Calculated properties

[r2SCAN+rVV10] amorphous InGaZnO₄ surface with OH at an areal density of 6.9 nm⁻², surface Ga atom (bonded to 3 O, and to N of the adsorbate; 1.0 Å below the adsorbate-free surface's top heavy atom) beside reacted Ta(NMe2)5 (turned into C10H31N5Ta (with H from the slab, on Ga and O)), areal coverage of 0.86 per square nanometer (remark: one small patch, and a learned potential made the glass; the surface is metastable, as it has a lower form; other products may be lower): shortest bond length Ga-O = 1.83 Å, longest bond length Ga-O = 1.89 Å, bond length Ga-N (to the adsorbate) = 1.98 Å